Calculated properties

| Crystal | Space group | Case | Theory | Mean lattice thermal conductivity at 300 K by the Boltzmann equation in a learned potential [W/(m K)] | Lattice thermal conductivity in its best direction at 300 K by the Boltzmann equation in a learned potential [W/(m K)] | Lattice thermal conductivity in its worst direction at 300 K by the Boltzmann equation in a learned potential [W/(m K)] | Ratio of the best direction's lattice thermal conductivity to the worst's at 300 K by the Boltzmann equation in a learned potential | Mean lattice thermal conductivity with one isotope of each element at 300 K by the Boltzmann equation in a learned potential [W/(m K)] | Mean width of the phonons, as a share of their frequency, at 300 K by the Boltzmann equation in a learned potential [%] |
|---|---|---|---|---|---|---|---|---|---|
| KSr10GeSb9 | Iba2, orthorhombic | temperature: 300 | Boltzmann equation in PET-MAD, on a structure that the potential relaxed and DFT didn't | 0.41 | 0.42 | 0.40 | 1.04 | 0.41 | 3.56 |